{"compound": "Cs4Sb2IBrCl10", "space_group": "P4mm", "method": "HSEsol", "volume per atom [Å³ per atom]": 33.2}
{"compound": "Ca3Ga3As4", "space_group": "P2_1/m", "method": "r2SCAN", "volume per atom [Å³ per atom]": 23.8}
{"compound": "Fe3C4H6S3", "space_group": "C2/m", "method": "r2SCAN", "volume per atom [Å³ per atom]": 14.3}
{"compound": "AgBI4", "space_group": "Cmcm", "method": "r2SCAN", "volume per atom [Å³ per atom]": 34.3}